Task: estimate the LAK on r2SCAN geometries result for an O atom (bonded to 2 Ga and 2 Zn; 3.48 Å from the defect) at an O vacancy holding one H (charge +1; as H on metal; the missing O was bonded to 2 In, 1 Ga and 1 Zn; nearest metals Ga at 2.0 Å, In at 2.3 Å, Zn at 2.3 Å, In at 2.4 Å and Zn at 3.3 Å) in InGaZnO₄ (amorphous) (remark: such values missed their lab check; a learned potential made the glass).
Answer: ¹⁷O C_Q 4.15 MHz